First-principles data

orthorhombic Ga₅BAs₆ (Pmm2, #25), point defect Sb_As (site 4 of 4), substituted fraction x = 1/12
functional: MACE-MPA-0 (machine-learned potential)
substitution energy: 0.67 eV

rhombohedral KBr (R3̄m, #166), point defect Te_Br, 1-in-16 doping, with -2.4% equibiaxial strain parallel to (111)
functional: MACE-MPA-0+D3(BJ) (machine-learned potential)
substitution energy: 3.41 eV

trigonal ordered In₀.₇₅Ga₀.₂₅S (P3m1, #156), point defect Pb_In (site 3 of 3), substituted fraction x = 1/12
functional: revPBE+D3(BJ)
remark: doubtful: it includes the strain energy of another functional's geometry
substitution energy: 1.54 eV

triclinic HfSiC₂ (P1, #1), point defect B_C (site 6 of 8), substituted fraction x = 1/16
functional: PBEsol
substitution energy: 1.24 eV